Simulation summary

We ran DFT (r2SCAN) on Zn2La2AsSbO2 [P4mm] (remark: without LO-TO splitting) and found that its maximum zone-center phonon frequency (no LO-TO splitting) is 409 1/cm.
When GaNiFeMn [F-43m] is calculated with MACE-MPA-0 (machine-learned potential) (remark: without LO-TO splitting), the maximum zone-center phonon frequency (no LO-TO splitting) is 234 1/cm.
When SnPd5 [C2/m] (-3% (010) biaxial strain) is calculated with DFT (r2SCAN) (remark: without LO-TO splitting), the maximum zone-center phonon frequency (no LO-TO splitting) is 223 1/cm.
We ran hybrid DFT (HSE06) on NiAs-type ScTe [P63/mmc] (+1.5% [11-20] uniaxial strain) (remark: without LO-TO splitting) and found that its maximum zone-center phonon frequency (no LO-TO splitting) is 212 1/cm.
We ran r2SCAN+D3(BJ) on BiSbAlS4Br [Cm] (-1.6% biaxial strain in the (001) plane) (remark: without LO-TO splitting) and found that its maximum zone-center phonon frequency (no LO-TO splitting) is 361 1/cm.
When B4P3Sb [P3m1] (+1% uniaxial strain along [1-100], other dimensions held) is calculated with DFT (PBEsol) (remark: without LO-TO splitting), the maximum zone-center phonon frequency (no LO-TO splitting) is 785 1/cm.
When Co2YP2 [I4/mmm] is calculated with DFT (r2SCAN) (remark: without LO-TO splitting), the maximum zone-center phonon frequency (no LO-TO splitting) is 383 1/cm.
We ran PET-OMAD-S (machine-learned potential) on SnZrScN [P-3m1] (remark: without LO-TO splitting) and found that its maximum zone-center phonon frequency (no LO-TO splitting) is 515 1/cm.